Calculated properties

Crystal  Space group  System  Theory  Remark  Density of states within about 0.2 eV of the Fermi energy [states/eV per atom]
Ca₂Mg₂Au₄AlGa  C222  -1.5% biaxial strain in the (010) plane  LDA  doubtful  0.416
CaAu₂Ag₂  I4/mmm  -  LDA  -  0.353